{"formula": "Sr2PbZrO6", "sg": "Fm-3m, cubic", "case": "under an applied pressure of 2.5 GPa", "xc": "SCAN", "mean electron mass [electron masses]": 0.38}
{"formula": "YScN2", "sg": "R-3m, rhombohedral", "xc": "SCAN", "mean electron mass [electron masses]": 0.21}
{"formula": "ordered Sn0.5Si0.5C", "sg": "P63mc, hexagonal", "xc": "r²SCAN", "mean electron mass [electron masses]": 0.35}
{"formula": "SnSi11", "sg": "Cm, monoclinic", "case": "-2.25% [001] uniaxial strain", "xc": "PBE", "remark": "doubtful", "mean electron mass [electron masses]": 0.27}
{"formula": "Ga2SeS", "sg": "P-6m2", "case": "-2% uniaxial strain along [1-100]", "xc": "optB88-vdW", "mean electron mass [electron masses]": 0.16}
{"formula": "ordered SrZr0.5Hf0.5O3", "sg": "P4/mmm, tetragonal", "case": "under an applied pressure of 16 GPa", "xc": "PBEsol", "mean electron mass [electron masses]": 0.45}
{"formula": "Li2TiWO6", "sg": "R3", "xc": "PBEsol+U", "remark": "doubtful", "mean electron mass [electron masses]": 1.41}
{"formula": "BAl3P2As2", "sg": "Pmm2, orthorhombic", "xc": "PBE", "mean electron mass [electron masses]": 0.36}
{"formula": "2H-WSSe", "xc": "GFN1-xTB (tight binding)", "mean electron mass [electron masses]": 0.63}
{"formula": "27R-carborundum", "sg": "R3m, rhombohedral", "case": "biaxially strained by +2% in the (0001) plane", "xc": "PBEsol", "mean electron mass [electron masses]": 0.38, "experiment": "unstrained SiC (phase not stated): electron mass = 0.6 m_e"}
{"formula": "MgVAsO6", "sg": "Cm", "case": "+1.5% uniaxial strain along [001], other dimensions held", "xc": "r²SCAN", "remark": "doubtful", "mean electron mass [electron masses]": 2.90}
{"formula": "ordered BaSc2Hf0.5Zr0.5O6", "sg": "Pm, monoclinic", "xc": "BLYP", "mean electron mass [electron masses]": 1.51}